Calculated properties

When Sc2Bi2TeSe (P4mm, no. 99) (ε_biax = -1% in the (100) plane) is calculated with r2SCAN+rVV10, the density of states N(E) averaged over approximately EF ± 0.2 eV is 0.143 states/eV per atom, the strain energy is 1.500 meV per atom and the direction-averaged in-plane stress σip (positive for tension) is -0.920 GPa.
When ZrTiMn2Co2 (Pc, no. 7) is calculated with MACE-MPA-0 (machine-learned potential), the incompressibility is 128 GPa.
When TaNbAsP (Cm, no. 8) (strained +4.5% in shear between [100] and [010]) is calculated with SevenNet-0 (machine-learned potential), the strain energy is 6.508 meV per atom and the shear stress σs is 2.734 GPa.
When TiSnPtS6 (P3m1, no. 156) is calculated with ωB97X, the theoretical minimum direct band gap is 5.480 eV.
We ran PBEsol on Ni6CoAl (P4/mmm, no. 123) and found that its average volume per atom is 10.6 Å3/atom.
When SnGe2SSe5 (Cm) (+0.8% biaxial strain in the (001) plane) is calculated with rev-vdW-DF2, the strain energy is 1.176 meV per atom and the direction-averaged in-plane stress σip (positive for tension) is 1.010 GPa.
When Ge5SSe4 (I4/m, no. 87) is calculated with PBEsol, the density ρ is 5.636 g/cm^3, the mean distance to the closest neighbouring atom is 2.722 Å, the lattice constant a is 8.716 Å, the c lattice constant is 5.515 Å and the mean Ge-site bond distance (CN = 6) is 2.757 Å.
We ran r2SCAN+rVV10 on CaRuPb2O6 (R-3, no. 148) (uniaxial strain ε = +3% along [1-100]) and found that its density of states N(E) averaged over approximately EF ± 0.2 eV is 0.206 states/eV per atom, its degree of spin polarisation around EF is 98.16 % and its highest spin moment of any atom is 1.328 μB.
When C16H4F10N4 (P-1, no. 2) (pressure: 4 GPa) is calculated with DSH, the theoretical energy gap is 4.51 eV.
We ran PBEsol+DMFT on Co3CuN (Pm-3m) and found that its theoretical energy gap is 0.00 eV.
When Ni7Au2 (P-62m, no. 189) is calculated with HSE06, the net magnetic moment μ is 0.73 μB/atom.
We ran SCAN+rVV10 on AsS (P63/mmc, no. 194) and found that its ΔEf is 0.24 eV/atom. In experiments on AsS (realgar (β)), the formation enthalpy is -30.9 kJ/mol (298 K).
When MgIn2Se4 (I-4, no. 82) is calculated with optPBE-vdW, the incompressibility is 28 GPa.
We ran r2SCAN+rVV10 on IrCoZn6 (Pmm2, no. 25) and found that its average volume per atom is 12.9 Å3/atom.
When LaMoN3 (Ama2) (on the lattice of YMoN3) is calculated with HSE06, the theoretical minimum direct band gap is 2.284 eV and the median ħω of optical transitions is 6.157 eV.
When SiSeS (Pbcm, no. 57) (ordered, space group Pbcm, 67% unlike pairs) is calculated with DSH, the theoretical energy gap is 4.30 eV.
We ran r2SCAN+D3(BJ) on InB7P6As2 (P3m1, no. 156) and found that its density of states N(E) averaged over approximately EF ± 0.4 eV is 0.103 states/eV per atom.
When ZrTi5AlAs2 (Amm2, no. 38) is calculated with r2SCAN+SOC, the density of states N(E) averaged over approximately EF ± 0.2 eV is 0.400 states/eV per atom.
We ran PET-MAD-S 1.6 (machine-learned potential) on B7N3As2Sb2 (R3m, no. 160) and found that its ΔEf is 0.39 eV/atom.
When C4H6I2N2Zn (Cmcm) (at 0.5 GPa) is calculated with r2SCAN+D3(BJ) (remark: without LO-TO splitting), the ω_max(Γ) is 3152 1/cm.
When Au2MgSiSeTe3 (P1, no. 1) is calculated with PET-MAD-S 1.6 (machine-learned potential), the average volume per atom is 30.3 Å3/atom.
When HfTiP (P-62m) is calculated with PET-MAD-S 1.6 (machine-learned potential), the G_VRH is 74.03 GPa, the E_VRH is 188.9 GPa, the elastic stiffness c11 is 234.5 GPa, the elastic stiffness c12 is 81.48 GPa, the elastic stiffness c13 is 107.7 GPa and the elastic stiffness c33 is 200.9 GPa.
When NbZrW2C4 (Imma, no. 74) (ordered, space group Imma, 46% unlike pairs) is calculated with MACE-MPA-0 (machine-learned potential), the ΔEf is -0.31 eV/atom.
We ran SevenNet-l3i5 (machine-learned potential) on Sc3C (R-3c, no. 167) and found that its lowest ω_opt(Γ) (< 0 if imaginary) is 111.7 1/cm.
We ran MACE-MPA-0 (machine-learned potential) on NbCr4Al3 (P4/mmm, no. 123) (remark: without LO-TO splitting) and found that its ω_max(Γ) is 297 1/cm.
When PtCo5Ni4 (P3m1, no. 156) is calculated with SevenNet-0 (machine-learned potential) (remark: without LO-TO splitting), the ω_max(Γ) is 294 1/cm.
When YAu2Al (Fm-3m) is calculated with PBEsol, the ΔEf is -0.76 eV/atom.
When CoPt2Ni9 (P4/mmm, no. 123) (uniaxial strain ε = +0.8% along [100]) is calculated with PBEsol, the net magnetic moment μ is 0.68 μB/atom.
When KAsSe3 (Immm) (on the lattice of KAsS3) is calculated with r2SCAN, the mean distance to the closest neighbouring atom is 2.528 Å and the avg. 1NN shell distance (Se site) is 2.323 Å.
When ZrTeS2 (Pm, no. 6) is calculated with rev-vdW-DF2, the average volume per atom is 23.5 Å3/atom.
When Cd3SbI3 (Pm-3m, no. 221) is calculated with HSE06, the average volume per atom is 32.5 Å3/atom.
We ran LDA on Pt2Ag3 (I4/mmm, no. 139) (same cell size and shape as Pt2Pd3) and found that its density of states N(E) averaged over approximately EF ± 0.2 eV is 0.452 states/eV per atom.